transition-state theory on r2SCAN+rVV10 gives the reaction [C6H6N]* + MoO2Cl2 → Cl* + [C6H6N]MoO2Cl at a full inhibitor layer of aniline (bound by aniline → C6H6N* + ½ H2; 3.9 per nm²) on Mo(110) with a (2×1) array of threefold-coordinated O adatoms at a coverage of 0.5 ML (1.82 nm² cell, gas at 10 Pa) (remark: not checked against measurements; from a constrained structure, not a true saddle; with estimated vibrations) a log10 of the net rate per site in s⁻¹, ignoring competing reactions (250 °C) of -11.7, a log10 of the net rate per site in s⁻¹, ignoring competing reactions (400 °C) of -9.5 and a log10 of the net rate per site in s⁻¹, ignoring competing reactions (550 °C) of -8.0.